Calculated properties

According to r²SCAN+rVV10, tetragonal SrLa2AlO (strontium lanthanum aluminum oxide) (space group P4/mmm) has an electron occupation of the 2p subshell per oxygen atom of 4.9 and an occupied O 2p band center relative to the Fermi level of -5.33 eV.
At the DFT (r2SCAN) level, cubic intermetallic HfSn (space group P213) shows an electron occupation of the 5d subshell per hafnium atom of 3.1, an occupied Hf 5d band center relative to the Fermi level of -1.69 eV, an electron occupation of the 5s subshell per tin atom of 1.3, an occupied Sn 5s band center relative to the Fermi level of -7.43 eV, an electron occupation of the 5p subshell per tin atom of 2.8 and an occupied Sn 5p band center relative to the Fermi level of -2.61 eV.
According to DFT (r2SCAN), Ca3YSn12 (space group P4/mmm) has an electron occupation of the 4d subshell per yttrium atom of 2.2, an occupied Y 4d band center relative to the Fermi level of -2.88 eV, an electron occupation of the 5s subshell per tin atom of 1.6, an occupied Sn 5s band center relative to the Fermi level of -7.00 eV, an electron occupation of the 5p subshell per tin atom of 2.7 and an occupied Sn 5p band center relative to the Fermi level of -3.03 eV.
According to DFT (r2SCAN), tetragonal intermetallic MgZr2Au3 (space group P4/mmm) has an electron occupation of the 4d subshell per zirconium atom of 3.1, an occupied Zr 4d band center relative to the Fermi level of -2.24 eV, an electron occupation of the 5d subshell per gold atom of 9.6 and an occupied Au 5d band center relative to the Fermi level of -5.13 eV.